solid C9H27ClSi4 (SMILES C[Si](C)(C)[Si](Cl)([Si](C)(C)C)[Si](C)(C)C), molecular crystal, space group Pa-3, 8 formula units per primitive cell
functional: rev-vdW-DF2
D_calc: 1.066 g/cc
lattice constant: 15.222 Å

C2/m β-Ga2O3 as a free-standing (100) film of 6 cation layers, indexed on a 12.2 × 3.0 × 5.8 Å cell, 2×1 cell, with 2 HCl taken up on each face per 35 Å² cell
functional: r2SCAN+rVV10
remark: not checked against measurements
average net cation charge from Bader analysis in cation layer 1 from the surface, mean of both surfaces: 1.92 e
average net cation charge from Bader analysis in cation layer 2 from the surface, mean of both surfaces: 1.95 e
average net cation charge from Bader analysis in cation layer 3 from the surface, mean of both surfaces: 1.96 e

monoclinic HfO2, H_i–H_i complex, charge +1, spin 1/2, about C1 symmetry, nucleus: Hf with 7 O at 2.03 to 2.28 Å, 3.55 Å from the atom with the most spin
functional: HSE06 hybrid DFT
remark: this charge is never the stable one
net spin within the atom's Voronoi cell: 0.012 electrons
d-orbital spin population in the atom's PAW sphere: 0.012 electrons

formation of the MgBr⁺/NH2⁻ ion pair in electron collisions with free MgBr(NH2) molecules
functional: ωB97M-V//ωB97X-D3(BJ)
remark: not checked against measurements
0 K thermochemical threshold energy: 10.45 eV

bare monoclinic ZrO2(-111), recoil ejection of O from the surface, kick along the outward normal to the O atom, which has 2 O-Zr bonds to the surface and is outermost, 1.33 nm² cell at 0 K, one trajectory after a recoil of 10.6 eV
functional: r2SCAN molecular dynamics
E⊥(O) at t = 56.7 fs: 1.30 eV
E⊥(O) at t = 69.41 fs: 1.10 eV

HfCp(NMe2)3 adsorbed on bare Ta(110), coverage 0.81 per nm², intact
functional: r2SCAN+rVV10
remark: this method missed its lab check
ΔE_ads (negative means binding): -3.20 eV

initially bare Cu(111), then modified (added Cl: 4.6 per nm²), recoil ejection of Cl from the surface, kick along the outward normal to the Cl atom, which has 3 Cl-Cu bonds to the surface and is outermost, 0.66 nm² cell at 0 K
functional: PBEsol on r2SCAN geometries
remark: the same calculation in r2SCAN missed its lab check on differences between elements' cohesive energies
frozen-geometry removal energy E_rem of neutral Cl: 3.67 eV

α-PbO2-type TiO2 co-doped with 2 Ta on Ti sites and 2 N on O sites in 8 formula units, lowest arrangement found, stress-free, space group P-1
functional: r2SCAN+rVV10
remark: not checked against measurements; the α-PbO2-type cell's phonons weren't tested
average Ti bond length: 1.956 Å
Ti effective coordination number: 5.6
average Ta bond length: 1.992 Å
Ta effective coordination number: 5.7

the transition state for diffusion of H into the Al-terminated RuAl(100) surface, the most weakly bound atom of an adsorbed layer of 9.8 H atoms/nm² (7 per cell), with the others left on the surface, between its most stable site up to 2.15 Å deep and that 2.15 to 4.3 Å deep
functional: rev-vdW-DF2
largest atomic displacement in the host lattice caused by all the cell's hydrogen atoms together: 0.51 Å
substrate distortion energy E_dist per cell from all hydrogen atoms combined: 1.14 eV

a stack of MoS2, MoS2 and WS2 (bottom to top) in AbA BaB AcA stacking, sites lettered from the bottom, anions in capitals, strained to a common lattice
functional: r2SCAN+rVV10
remark: not checked against measurements
contribution of layer 2 from the bottom to the conduction band minimum: 100 %
contribution of layer 3 from the bottom to the conduction band minimum: 0.00 %

helium–ruthenium neutral-atom pair in isolation, lowest electronic state found, head-on collision, by centre-of-mass energy
functional: scalar-relativistic PBE0
remark: not checked against measurements
apsis of the collision at 1 eV: 1.699 Å
apsis of the collision at 3 eV: 1.336 Å
apsis of the collision at 10 eV: 1.086 Å
apsis of the collision at 30 eV: 0.863 Å
apsis of the collision at 100 eV: 0.626 Å
apsis of the collision at 300 eV: 0.4413 Å

Zn/Zr co-doped zinc-blende GaN (16.7% Zn and 16.7% Zr, as fractions of cation sites), stress-free, one quasi-random Ga32Zn8Zr8N48 cell
functional: r2SCAN+rVV10
remark: not checked against measurements; sensitive to the k-mesh or electronic state
ΔE relative to wurtzite: 14.9 meV per formula unit